First-principles data

Within AM05, a neutral copper vacancy (site 2 of 3) in YZr$_2$Cu$_9$ [R$\bar{3}$m] (36-atom cell, chemical potentials of the pure elements) (remark: doubtful: it includes the strain energy of another functional's geometry) is found to have a ΔE$_f$ of 1.45 eV.

Within optPBE-vdW, a neutral Hf vacancy (site 1 of 2) in Hf3Si [I4/mmm] (36-atom cell, Hf-rich) is found to have a ΔE$_f$ of 1.49 eV.

A neutral niobium antisite on the rhodium site (site 2 of 2) in HfNbRh$_6$ [P4/mmm] (32-atom cell, chemical potentials of the pure elements) was studied in BEEF-vdW (remark: doubtful: it includes the strain energy of another functional's geometry), where its ΔE$_f$ equals 1.06 eV.

A neutral nitrogen interstitial in HfTa$_5$N$_6$ [P$\bar{3}$m1] (48-atom cell, chemical potentials of the pure elements) was studied in r2SCAN+D3(BJ)-ATM, where its ΔE$_f$ equals 2.94 eV.

A neutral tellurium antisite on the silicon site in Cu$_2$ZnSiSe$_2$Te$_2$ [Fmm2] (32-atom cell, chemical potentials of the pure elements) was studied in r2SCAN meta-GGA (remark: doubtful: it includes the strain energy of another functional's geometry), where its ΔE$_f$ equals 2.11 eV.

Within DFT (PBEsol), a neutral germanium vacancy in Rh$_2$CuGe [Fm$\bar{3}$m] (32-atom cell, chemical potentials of the pure elements) (remark: doubtful) is found to have a ΔE$_f$ of 3.74 eV.

A neutral silicon vacancy (5-fold site) in Ba$_2$ZnGa$_4$Si$_3$ [P$\bar{4}$m2] (30-atom cell, chemical potentials of the pure elements) was studied in vdW-DF2 (remark: doubtful: it includes the strain energy of another functional's geometry), where its ΔE$_f$ equals 0.13 eV.

A neutral Cr-on-Sn antisite in CrPd6Sn [P4/mmm] (32-atom cell, from the pure elements) was studied in BEEF-vdW (remark: doubtful: it includes the strain energy of another functional's geometry), where its ΔE$_f$ equals 1.40 eV.